First-principles data

reaction Ru(acac)* + O* → Ru(CH3C(O)CHC(CH2)O)* + OH* on Ru(10-11), acac: acetylacetonate / harmonic transition-state theory on rev-vdW-DF2 (remark: this method missed its lab check on barriers; close to its periodic image, so may depend on the cell's size; the barrier may be too low, as DFT didn't follow the whole path) / log10 of the forward rate constant in s⁻¹ (200 °C, per site at unit coverages) 1.5 / log10 of the forward rate constant in s⁻¹ (300 °C, per site at unit coverages) 3.5 / log10 of the forward rate constant in s⁻¹ (400 °C, per site at unit coverages) 4.8